Within rev-vdW-DF2, Cl in place of one Ti atom 4.2 Å below the Si-terminated C49-TiSi2(021) surface (axes a < c < b, Cl relaxes off the site) (remark: the real surface would probably be partly covered by its own adatoms) is found to have a height of Cl above the clean surface's top atoms of -4.42 Å, a displacement of Cl from the lattice site of 0.89 Å, a distance from Cl to the nearest Si of 2.39 Å, a Bader charge of Cl of -0.92 e and a largest displacement of a host atom of 0.47 Å. H_i in a-In-Zn-O (In:Zn = 1:5) was studied in DD-PBE0 (remark: a learned potential made the glass; not checked against measurements; some of its traps are shallow in r2SCAN, and may ionise in a larger cell), where its standard deviation over samples of the transition level (+1/-1, between each charge's most stable site) equals 0.24 eV. Within harmonic transition-state theory on RPBE//rev-vdW-DF2, the surface reaction CHOH_ads → CH_ads + OH_ads at the Si/Ti-terminated (0001) surface of Ti₅Si₃ (remark: its magnetic state may differ from rev-vdW-DF2's; the program warned about an electronic state) is found to have a log10 of the forward rate constant in s⁻¹ (200 °C) of 12.5, a log10 of the forward rate constant in s⁻¹ (300 °C) of 12.6 and a log10 of the forward rate constant in s⁻¹ (400 °C) of 12.7. gaseous SiFBr3 (name: tribromofluorosilane) was studied in binary-encounter-Bethe (BEB) theory on Hartree-Fock orbitals with an ωB97M-V threshold (remark: not checked against measurements), where its total electron-impact ionization cross section at 12 eV equals 0.149 Å², its total electron-impact ionization cross section at 15 eV equals 1.93 Å², its total electron-impact ionization cross section at 20 eV equals 5.38 Å², its total electron-impact ionization cross section at 30 eV equals 9.92 Å², its total electron-impact ionization cross section at 50 eV equals 13.4 Å² and its total electron-impact ionization cross section at 70 eV equals 14.0 Å². the gas-phase reaction Si(CH3)3(OC(CH3)(CHC(CH3)(O))) → Si(CH3)3(OC(CH2)(CHC(CH3)(O))) + H was studied in ωB97M(2)//PBE0-D3(BJ) (remark: not checked against measurements), where its reaction enthalpy at 298 K equals 375.3 kJ/mol. Within r2SCAN + transition-state theory with r2SCAN vibrations, PtAl₂ [#225] (stoichiometric crystal) (remark: this method missed its lab check on diffusion in compounds; a lower path may exist) is found to have a Arrhenius activation energy at 300 °C of the net-transport (not tracer) diffusivity of Pt of 3.08 eV, a log10 of the net-transport (not tracer) diffusivity of Pt in cm²/s at 100 °C of -43.2, a log10 of the net-transport (not tracer) diffusivity of Pt in cm²/s at 300 °C of -28.7, a log10 of the net-transport (not tracer) diffusivity of Pt in cm²/s at 400 °C of -24.7, a prefactor of the net-transport (not tracer) diffusivity of Pt of 0.02 cm²/s and an activation volume of the net-transport (not tracer) diffusivity of Pt of -0.23 atomic volumes. Within PBE0-D3(BJ)//ωB97X-D3(BJ), the gas-phase ion-pair formation e⁻ + SF3Br → SF3⁺ + Br⁻ + e⁻ (remark: not checked against measurements) is found to have a thermochemical threshold energy at 0 K of 6.97 eV. Within RPBE + transition-state theory with a kT/h prefactor, •Si≡(Ge,O,Si) dangling bond near the interface of the HfO₂/SiO₂/Si₀.₇₅Ge₀.₂₅(001) stack with the Si₀.₇₅Ge₀.₂₅ strained to Si (0.6 Å into the Si0.75Ge0.25 from interface 1, the upper (001) face of Si0.75Ge0.25 against SiO2, total charge 0, reaction: Si• + H2S → Si-SH + H) (remark: one path at one site in one model; the released atom ends up bonded, not free; more than one step, with one saddle converged; not checked against measurements) is found to have a log10 of the zero-point-corrected forward rate per second (at 125 °C) of 10.7, a log10 of the zero-point-corrected forward rate per second (at 400 °C) of 11.9, a log10 of the zero-point-corrected reverse rate per second (at 125 °C) of 8.7 and a log10 of the zero-point-corrected reverse rate per second (at 400 °C) of 10.6.